Q: What does DFT (r2SCAN) give for ScMg₅ [Cmmm, no. 65]?
A: The ε2^inter(0.5 eV) is 106, the ε2^inter(0.75 eV) is 70, the ε2^inter(1 eV) is 41, the ε2^inter(1.25 eV) is 35, the ε2^inter(1.5 eV) is 28 and the ε2^inter(2 eV) is 20.

Q: What does DFT (r2SCAN) give for MgZn2Ga2 [I4/mmm]?
A: The ε2^inter(3 eV) is 17 and the ε2^inter(5 eV) is 2.9.

Q: What does DFT (r2SCAN) give for Pt₂VAl [P4/mmm, no. 123]?
A: The ε2^inter(0.5 eV) is 30, the ε2^inter(0.75 eV) is 33, the ε2^inter(1 eV) is 36, the ε2^inter(1.25 eV) is 29, the ε2^inter(1.5 eV) is 25 and the ε2^inter(2 eV) is 25.

Q: What does DFT (r2SCAN) give for TiZn₂Ga [P4/mmm, no. 123]?
A: The ε2^inter(3 eV) is 11 and the ε2^inter(5 eV) is 19.

Task: estimate the DFT (r2SCAN) result for CuSe (cupric selenide) [P6₃mc, no. 186].
Answer: ε2^inter(0.5 eV) 20, ε2^inter(0.75 eV) 21, ε2^inter(1 eV) 15, ε2^inter(1.25 eV) 13, ε2^inter(1.5 eV) 7.3 and ε2^inter(2 eV) 0.99

Task: estimate the DFT (r2SCAN) result for Co4Ni4Ir [I4/mmm].
Answer: ε2^inter(0.5 eV) 103, ε2^inter(0.75 eV) 77, ε2^inter(1 eV) 53, ε2^inter(1.25 eV) 45, ε2^inter(1.5 eV) 35 and ε2^inter(2 eV) 23

Task: estimate the DFT (r2SCAN) result for La₆Ag₅Sn [Immm, no. 71].
Answer: ε2^inter(3 eV) 9.9 and ε2^inter(5 eV) 6.5

Task: estimate the DFT (r2SCAN) result for Ba₂MgSn₃ [Cm, no. 8].
Answer: ε2^inter(3 eV) 14 and ε2^inter(5 eV) 5.5

Q: What does DFT (r2SCAN) give for YPd₂Bi [Pmmn, no. 59]?
A: The ε2^inter(3 eV) is 11 and the ε2^inter(5 eV) is 11.

Task: estimate the DFT (r2SCAN) result for UMn₂ [Fd3̄m, no. 227].
Answer: ε2^inter(3 eV) 20 and ε2^inter(5 eV) 9.6

Q: What does r2SCAN+rVV10 give for Ca₃Ni [Cmcm, no. 63]?
A: The ε2^inter(3 eV) is 4.3 and the ε2^inter(5 eV) is 1.8.

Task: estimate the DFT (r2SCAN) result for HoIn₃ [Pm3̄m, no. 221].
Answer: ε2^inter(0.5 eV) 59, ε2^inter(0.75 eV) 22, ε2^inter(1 eV) 30, ε2^inter(1.25 eV) 43, ε2^inter(1.5 eV) 39 and ε2^inter(2 eV) 31

Q: What does DFT (r2SCAN) give for Sc₃ZnN [Cmmm, no. 65]?
A: The ε2^inter(0.5 eV) is 37, the ε2^inter(0.75 eV) is 31, the ε2^inter(1 eV) is 23, the ε2^inter(1.25 eV) is 19, the ε2^inter(1.5 eV) is 16 and the ε2^inter(2 eV) is 16.

Q: What does DFT (r2SCAN) give for Y₂Pd₄CuGa₃ [P4̄m2, no. 115]?
A: The ε2^inter(0.5 eV) is 98, the ε2^inter(0.75 eV) is 55, the ε2^inter(1 eV) is 40, the ε2^inter(1.25 eV) is 27, the ε2^inter(1.5 eV) is 18 and the ε2^inter(2 eV) is 11.

Task: estimate the DFT (r2SCAN) result for Sc₃RuPd₂Ge₃ [Amm2, no. 38].
Answer: ε2^inter(0.5 eV) 50, ε2^inter(0.75 eV) 28, ε2^inter(1 eV) 23, ε2^inter(1.25 eV) 16, ε2^inter(1.5 eV) 15 and ε2^inter(2 eV) 18

Task: estimate the DFT (r2SCAN) result for ScHfN₂ [P6₃/mmc, no. 194].
Answer: ε2^inter(3 eV) 2.6 and ε2^inter(5 eV) 6.9